Bi<sub>2</sub>Pd<sub>4</sub>ZrCa [R-3m, #166], P = 2 GPa by GGA-PBEsol → lattice constant a 4.745 Å, lattice constant c 23.71 Å, density 10.51 g/cm³, mean distance to the nearest neighbour 2.781 Å, shortest distance from Zr to its first shell of neighbours 2.668 Å, longest distance from Zr to its first shell of neighbours 2.839 Å
AlScLi<sub>2</sub>O<sub>4</sub> [P-3m1, #164] by SevenNet-0 (machine-learned potential) → lowest optical phonon at the zone centre (negative if imaginary) -156.9 cm⁻¹